Task: estimate the rev-vdW-DF2//r2SCAN+rVV10 result for tricarbonyl(2,3-dimethylbutadiene)ruthenium adsorbed on a full inhibitor layer of butanal (bound by butanal → C4H7O* + ½ H2; 3.8 per nm²) on clean Ru(0001) surface (1.57 nm² supercell) (remark: not checked against measurements).
Answer: molecular adsorption energy (negative if bound) -0.50 eV